With r2SCAN+rVV10, we obtain for Sn3Ge5Se8 (Cm) (Cm order with 75% unlike pairs) a lattice constant a of 9.080 Å, a lattice constant b of 7.850 Å, a lattice constant c of 11.22 Å, a density of 5.610 g/cm³, a mean distance to the nearest neighbour of 2.589 Å and a β of the conventional cell of 90.14 °.